DFT results

When LiNbO3-type FeScO$_3$ [#161] is calculated with r2SCAN+U, for one domain at 0 K, the size of the longitudinal piezoelectric coefficient d along c is 5.2 pC/N.
We ran Meep, on r2SCAN on GdRhIn$_2$ [#63] and found that its wire-grid extinction ratio at 248 nm is 25.7 dB and its wire-grid transmittance at 248 nm is 46 %.